Calculated properties

- tetragonal MgIn2ZrN4 in I-42m: MACE-MPA-0 (machine-learned potential) ΔEf -0.58 eV/atom
- orthorhombic Na2GeBr3Cl in Amm2: PET-OMat-S (machine-learned potential) ΔEf -1.34 eV/atom
- GaH3 in Immm: LDA ΔEf 0.23 eV/atom
- CdSn3Se4 in P4/mmm: r²SCAN ΔEf -0.46 eV/atom
- Ge8SSe6Te in Cmmm: r²SCAN ΔEf -0.11 eV/atom
- monoclinic Cu2ZnIn2S5 in Cm: SCAN+rVV10 (remark: doubtful: it includes the strain energy of another functional's geometry) ΔEf -0.70 eV/atom
- In2SnS5 in P1: PBEsol+D3(BJ) ΔEf -0.46 eV/atom
- Zr2MoAu in Fm-3m: RPA@r²SCAN ΔEf -0.24 eV/atom
- cubic TiTa2Mo in F-43m: HSE06 ΔEf 0.04 eV/atom
- monoclinic Ru10SiGe in C2/m: LAK (remark: doubtful: it includes the strain energy of another functional's geometry) ΔEf 0.06 eV/atom
- tetragonal Mg2Sc2Cu3Zn in P-4m2: SG4 ΔEf -0.21 eV/atom
- rhombohedral Pb2Zn3S3Te2 in R3m: r²SCAN ΔEf -0.55 eV/atom
- RhCu4 in I4/mmm: r²SCAN ΔEf 0.05 eV/atom
- tetragonal Ga5P4Sb in I-4m2: PBEsol ΔEf -0.31 eV/atom
- orthorhombic Hg4SSeTe2 in Amm2: r²SCAN ΔEf -0.19 eV/atom
- TiHf3 in P4/mmm: PBEsol ΔEf 0.14 eV/atom
- monoclinic Ba4SiGeTe8 in Pm: SCAN+rVV10 ΔEf -1.19 eV/atom
- tetragonal Zr2NbC3 in I4/mmm: r²SCAN ΔEf -0.94 eV/atom
- CsLiSnBr4Cl2 in C2: PBEsol ΔEf -1.34 eV/atom
- ZrZnIn in P63/mmc: MS0 ΔEf -0.22 eV/atom
- rhombohedral VTi2Se6 in R-3: rVV10 ΔEf -0.92 eV/atom
- tetragonal Ir2CoNiCu2Al6 in I4mm: HSE06 ΔEf -0.65 eV/atom
- BaCaPtGa in R3m: r²SCAN ΔEf -0.72 eV/atom
- monoclinic In3GaP3As in Cm: PBEsol ΔEf -0.23 eV/atom